First-principles data

zincite (zinc(II) oxide), nitrogen–copper complex (NO–CuZn), q = -1, C3v by r²SCAN => d(N–Cu) at the defect 1.881 angstrom, total magnetic moment (spin contribution) 1 μ_B